First-principles data

At the HSE12 level, monoclinic Ta2Se3 (P21/m, monoclinic) shows a N(E) within ~0.2 eV of EF of 0.288 states/eV per atom.
At the HLE17 level, a neutral Mo-on-Ta antisite (Mo_Ta) in hexagonal Ta2NbMoSe8 (P-6m2, hexagonal) (36-atom cell) shows a N(E) within ~0.4 eV of EF of 0.571 states/eV per atom.